Simulation summary

We ran optB86b-vdW on r2SCAN geometries on La at the Si position in Ti5Si3 (No. 193) (remark: not checked against measurements) and found that its solution energy of La relative to bulk La and bulk Si is 5.19 eV.

We ran r2SCAN with HSE06 band edges on Si at the O position in rhombohedral LaAlO3 (remark: r2SCAN misplaces the host's 4f levels; a charge may not be stable; the host's gap may be too narrow) and found that its transition level ε(3+/2+) measured from the VBM is 3.29 eV, its transition level ε(3+/2+) measured down from the CBM is 2.03 eV, its transition level ε(0/-) measured from the VBM is 4.05 eV and its transition level ε(0/-) measured down from the CBM is 1.27 eV.

We ran RPBE//rev-vdW-DF2 on I2* → 2 I* on Ni/Si-terminated NiSi(111) at 13.0 O nm⁻² precoverage (1.16 nm² cell) (remark: the surface itself rearranges; the layer rearranges into a lower form than its reference; an adsorbed state may be short-lived; the layer has a lower arrangement that the search missed; counts from the reactant's rearranged layer; the top may be too high, as its layer is in a higher form than the reactant's; may include a further rebuilding of the surface; only an estimate, as no saddle converged) and found that its barrier height from the adsorbed reactant to the transition state is 0.75 eV.

When an H atom (neighbours Ga at 1.57 Å (which has 3 O); nearest O at 2.72 and 2.76 Å) at an O vacancy holding one H (charge +1; as H on metal; the missing O was bonded to 2 Ga and 1 Zn; nearest metals Ga at 1.6 Å, Zn at 2.6 Å, Ga at 2.7 Å, Ga at 2.9 Å and Ga at 3.1 Å) in amorphous In-Ga-Zn oxide (In:Ga:Zn = 1:2:1) is calculated with HSE06 on r2SCAN geometries (remark: such values missed their lab check, which had only other elements; a learned potential made the glass), the ²H quadrupole coupling constant C_Q is 0.070 MHz and the η_Q is 0.08.

When an O atom (bonded to Ru; one of 3 alike) of intact adsorbed RuO4 on amorphous Al2O3 bearing 7.2 fluorine atoms per square nanometer (coverage 0.90 per nm²) is calculated with r2SCAN+rVV10 (remark: one small patch, and a learned potential made the glass; the surface is metastable, as it has a lower form), the d(O–Ru) is 1.67 Å and the vertical position with respect to the top non-H surface atom prior to adsorption is 1.6 Å.

We ran LAK on r2SCAN geometries on an O atom (bonded to 2 In and 1 Ga; to 2 In, 1 Ga and 1 Zn without the defect; 2.84 Å from the defect) at an O vacancy (charge +2; the missing O was bonded to 2 In and 2 Zn; nearest metals In at 2.4 Å, In at 2.4 Å, Zn at 2.6 Å, Zn at 3.4 Å and Zn at 3.5 Å) in amorphous indium gallium zinc oxide with an atomic ratio of In:Ga:Zn = 2:1:3 (remark: such values missed their lab check; a learned potential made the glass) and found that its ¹⁷O quadrupole coupling constant (C_Q) is 3.91 MHz.

We ran r2SCAN on HSE06 geometries on Fe in an interstitial position in zinc-blende GaAs (charge +2, spin 2, about C3v symmetry, nucleus: Ga with 4 As at 2.43 to 2.54 Å and 1 Fe at 2.86 Å, 2.86 Å from the atom with the most spin, mean of 3 alike) and found that its Voronoi atomic spin population ρ is 0.014 electrons.

We ran PBEsol on rescaled r2SCAN geometries on F in an interstitial position in ZrC (No. 225) (another low site, F takes a site of C and pushes that atom out, F next to 6 Zr and 1 C, host C displaced off the lattice sites, 0.21 Å from the nearest ideal C site) (remark: not checked against measurements) and found that its ΔE without ZPE vs. the lowest-energy r2SCAN site (F next to 6 Zr and 1 C, host C off-lattice) is 0.57 eV.

We ran hybrid DFT (HSE06) on Cd at the Nb position in ferroelectric LiNbO3 (No. 161) (remark: the host's gap is unsure) and found that its transition level ε(+/3-) measured from the VBM is 1.70 eV and its transition level ε(+/3-) measured down from the CBM is 3.43 eV.

We ran DD-r2SCAN on Co at the Ti position in rutile TiO2 (net spin 4 μB at charge -1 and 3 μB at charge -2) (remark: the spin is unsure; depends on the cell's size; such values missed their lab check) and found that its reorganization energy in charge state -1, from the optimized geometry of charge state -2 is 0.78 eV, its Huang–Rhys S of the final charge state -1 after a vertical transition at the geometry of charge state -2 is 16, its effective harmonic phonon energy of the q = -1 potential energy curve in the -1/-2 configuration coordinate diagram is 40 meV, its reorganization energy in charge state -2, from the optimized geometry of charge state -1 is 0.76 eV, its Huang–Rhys S of the final charge state -2 after a vertical transition at the geometry of charge state -1 is 15 and its effective harmonic phonon energy of the q = -2 potential energy curve in the -1/-2 configuration coordinate diagram is 40 meV.

We ran r2SCAN+rVV10 on r2SCAN geometries on the recoil ejection of F from the surface of (110)-oriented molybdenum with 10.7 × 10¹⁴ fluorine atoms/cm² added to its bare surface (kick along the outward normal to the F atom, which has 2 F-Mo bonds to the surface and is outermost, 0.84 nm² cell at 0 K) (remark: the same calculation in r2SCAN missed its lab check on differences between elements' cohesive energies) and found that its neutral F removal energy at frozen geometry is 5.32 eV.

We ran detailed balance with unit sticking on optB88-vdW//rev-vdW-DF2 on the CH3I adsorbate on Pt(111) (remark: the same calculation in rev-vdW-DF2 missed its lab check on binding energies) and found that its log10 of the desorption rate constant in s⁻¹ at 200 °C is 4.6, its log10 of the desorption rate constant in s⁻¹ at 300 °C is 6.4 and its log10 of the desorption rate constant in s⁻¹ at 400 °C is 7.6.

When a surface Zn atom (bonded to 3 O, and to S of the adsorbate; 1.2 Å below the adsorbate-free surface's top heavy atom) beside the adsorbed product of the step OH* + H2S → SH* + H2O on hydroxylated wurtzite ZnO(0001), with 5.6 bridging OH per nm² (coverage 0.92 per nm²) is calculated with r2SCAN ΔSCF on r2SCAN+rVV10 geometries (remark: its lab check passed, but had no case like this; the slab has an unscreened polarization field; the slab's own field lowers the top's lines by roughly 0.2 eV against the substrate's; its calibration, in a metal, may not carry over; the product may have lower forms), the Zn 2p3/2 BE (vs. E_vac of the adsorbate-free surface, one-point calibration to experiment) is 1023.92 eV.

When gaseous ZrCl2(NH2) (name: amidodichlorozirconium) is calculated with binary-encounter-Bethe (BEB) theory on G0W0 levels//ωB97X-D3(BJ) (remark: not checked against measurements), the electron-impact total ionization cross section (TICS) at 50 eV is 14.2 Å², the electron-impact total ionization cross section (TICS) at 70 eV is 14.7 Å², the electron-impact total ionization cross section (TICS) at 100 eV is 14.1 Å², the electron-impact total ionization cross section (TICS) at 200 eV is 10.9 Å², the electron-impact total ionization cross section (TICS) at 500 eV is 6.29 Å² and the electron-impact total ionization cross section (TICS) at 1000 eV is 3.78 Å².

We ran r2SCAN ΔSCF on r2SCAN+rVV10 geometries on a surface Al atom (bonded to 3 N, and to N of the adsorbate; level with the adsorbate-free surface's top heavy atom; one of 3 alike) beside the adsorbed product of the step Ti(NMe2)4 → Ti(NMe2)3* + NMe2* on bare (10-10) face of AlN (coverage 1.08 per nm²) (remark: its lab check passed, but had no case like this; the product may have lower forms) and found that its Al 2p3/2 chemical shift referenced to the substrate's own Al 2p3/2 line is 0.36 eV, its initial-state part of BE(Al 2p3/2) − BE(substrate Al 2p3/2) is 0.36 eV and its Al 2p3/2 core-level shift from the substrate line (final-state part only) is 0.00 eV.

We ran hybrid DFT (HSE06) on Li at the Ga position in α-Ga2O3 (No. 167) (remark: the host's gap may be too narrow) and found that its transition level ε(3+/0) measured from the VBM is 0.70 eV, its transition level ε(3+/0) measured down from the CBM is 3.94 eV, its transition level ε(0/2-) measured from the VBM is 1.45 eV and its transition level ε(0/2-) measured down from the CBM is 3.19 eV.

We ran DD-r2SCAN on a defect pair of F in an interstitial position and Ga at the In position in cubic In2O3 (in its lowest form at each charge) (remark: not checked against measurements) and found that its transition level ε(0/-) measured from the VBM is 1.72 eV, its pressure coefficient of ε(0/-1) − E_V is -8 meV/GPa and its pressure coefficient of E_C − ε(0/-1) is 44 meV/GPa.

We ran HISS on vanadium at the Zr position in monoclinic ZrO2 (net spin 0 μB at charge +1 and 1 μB at charge 0) (remark: such values missed their lab check) and found that its vertical emission energy for recombination of a conduction band electron with the defect in charge state +1 is 2.93 eV and its E_opt (vertical), electron photoionization to the conduction band from charge 0 is 5.49 eV.

We ran harmonic transition-state theory on r2SCAN+rVV10//rev-vdW-DF2 on the reaction CH3OH* → CH2OH* + H* on Al-terminated D023-ZrAl3(110) (remark: the same calculation in rev-vdW-DF2 missed its lab check on barriers) and found that its log10 of the forward rate coefficient in s⁻¹ at 200 °C is -3.8, its log10 of the forward rate coefficient in s⁻¹ at 300 °C is -1.0, its log10 of the forward rate coefficient in s⁻¹ at 400 °C is 0.9, its log10 of the backward rate constant in site⁻¹ s⁻¹ at 300 °C and unit coverages is -2.7 and its base-10 logarithm of the reactive sticking coefficient at 300 °C is -10.0.

When the elementary step Ir(CH2CHCH2)2* + * → Ir(CH2CHCH2)(CH2CHCH)* + H* on Ir(100) is calculated with rev-vdW-DF2 (remark: this method puts whole depositions too far uphill), the ΔE_rxn (species adsorbed separately) is -0.43 eV.

When Pd substituting for one Si atom 4.5 Å below the Si-terminated (10-11) surface of MoSi2 in its hexagonal form is calculated with rev-vdW-DF2 (remark: this method missed its lab check on pure metals), the ΔE_sub (Pd from Pd(s), Si to Si(s)) is 1.31 eV.

When a 3-atom rhenium nucleus on the clean TaC(100) surface (lowest form found, unreacted with the surface) is calculated with RPBE (remark: the same calculation in r2SCAN+rVV10 missed its lab check), the energy released per atom when isolated adatoms aggregate into the cluster (positive if exothermic) is 1.33 eV, the single-atom removal energy, referenced to an isolated adatom on the surface is 2.02 eV, the formation energy per atom relative to the bulk metal is 2.08 eV and the energy released per atom on forming the adsorbed cluster from free gas-phase atoms (positive if exothermic) is 4.96 eV.

We ran PBEsol ΔSCF on r2SCAN geometries on Al on Si's site next to C on Si's site in 4H-SiC (P63mc) (4H polytype, charge -1, on the Si site with 4 C at 1.88 to 1.89 Å, atom: C with 4 C at 1.63 to 1.69 Å, part of the defect) (remark: such values missed their lab check) and found that its C 1s core-level shift with respect to the site-averaged pristine bulk value is 2.80 eV.

We ran r2SCAN+rVV10 on the band of the scissor of BH2 bonded to B (one mode per cell) at the reacting site after the step Si-H* + B2H6 → Si-B2H5* + H2 on Si(100)-(2×1)-H phase with all dimers doubly occupied as H–Si–Si–H (1.2 nm² cell) (remark: not checked against measurements; the product may have lower forms) and found that its I_IR per cell (E ⊥ surface) is 5.2 km/mol.

When B on Ga's site next to interstitial Be in wurtzite GaN (P63mc) (in its lowest form at each charge) is calculated with DFT (r2SCAN) (remark: not checked against measurements), the algebraically smallest eigenvalue of P_ij, the elastic dipole tensor, in the 0 charge state (positive if the crystal expands) is -5.6 eV, the middle principal value of the elastic dipole tensor P_ij at q = 0 (positive = expands the crystal) is -5.6 eV and the highest principal component of the elastic dipole tensor, P_max (charge state 0, positive for expansion of the host) is 24.7 eV.

When the reaction Se-Se + H2 → Se-H + H-Se of one molecule with one Se-Se bond in glassy As2Se3 (at one 2.37 Å bond picked for a low product, with the attacked Se bonded to 1 Se and 1 As, and the leaving Se to 1 Se and 1 As at an angle of 97° to the bond) is calculated with r2SCAN+rVV10 (remark: a learned potential made the glass; other bonds change too), the zero-point correction to E_TS, with the free gas and the empty glass as reference is 0.07 eV.

We ran TASK on r2SCAN geometries on GaSb:O (F-43m, [O] = 1.1×10²¹ cm⁻³, 6.25% of the Sb sublattice) (periodic array of neutral dopants, at the undoped r2SCAN+rVV10 lattice, site symmetry 3m, no spin-orbit coupling) (remark: not checked against measurements; another form is close in energy, and other methods may prefer it; its carriers are neither clearly free nor bound) and found that its energy of the L valley above the CBM (undoped) is 0.225 eV and its position of the conduction band's Δ minimum (k = 0.81 ΓX) with respect to E_c before doping is 0.683 eV.

When the decomposition of adsorbed Si(CH3)2(OC(CF3)(CHC(CF3)(O))) to adsorbed Si(CH3)(OC(CF3)(CHC(CF3)(O))) and adsorbed CH3 on Cu(111) is calculated with RPBE//rev-vdW-DF2, the barrier height from the adsorbed reactant to the transition state is 1.19 eV.

We ran LC-ωPBE-D3(BJ)/SMD//B3LYP-D4 on the rupture of the Si–N linkage of Si(NHSiH3)(OH)2–NHSiH3 (a molecular model of silicon nitride) by HF and H3O⁺ acting together in water (3 further explicit waters, etchant at 1 mol/L, its parts already together, associative path) (remark: this method missed its lab check; rough, as its top isn't a saddle; ωB97M-V's Si-N barriers are far below those from measured etch rates) and found that its ΔG‡ at 25 °C (maximum rise in G from the reactants or any prior minimum) is 33.5 kJ/mol and its base-10 logarithm of the per-bond Eyring rate in s⁻¹ at 25 °C and a pre-associated etchant concentration of 1 mol L⁻¹ is 6.9.

When Fe at the Ga position in luzonite Ga0.75Al0.25As (an ordered alloy, in the growth that favours it most, with chemical potentials relative to the elements of -0.04 eV for Fe and -0.73 eV for Ga) is calculated with r2SCAN with HSE06 band edges (remark: not checked against measurements), the defect formation energy ΔH_D,q (q = +1, E_F = E_V) is 1.30 eV, the defect formation energy ΔH_D,q (q = 0, E_F = E_V) is 0.93 eV, the defect formation energy ΔH_D,q (q = -1, E_F = E_V) is 1.71 eV, the defect formation energy ΔH_D,q (q = -2, E_F = E_V) is 3.50 eV and the E_form (E_F at midgap) is 0.87 eV.

When Si substituting for Hf at the (100) twin boundary in monoclinic HfO2 (charge 0, one solute atom per 1.10 nm²) is calculated with DFT (r2SCAN) (remark: not checked against measurements), the Rice-Wang change in cleavage work per impurity atom (negative when embrittling), impurity left in place on cleavage is -0.27 eV, the W_sep(segregated) − W_sep(clean), as-cleaved solute position is -0.04 J m⁻² and the solute segregation energy to the free surface of HfO2, substitutional bulk reference, no migration to another surface site after cleavage (negative favours segregation) is -0.32 eV.

When F on O's site in ZrSiO4 (I41/amd) (charge 0, spin 1/2, about Cs symmetry, nucleus: Zr with 7 O at 2.12 to 2.34 Å, with the most spin) is calculated with hybrid DFT (HSE06) (remark: not checked against measurements; this charge is never the stable one), the C_Q(⁹¹Zr) is 17.2 MHz and the quadrupolar asymmetry parameter η_Q is 0.73.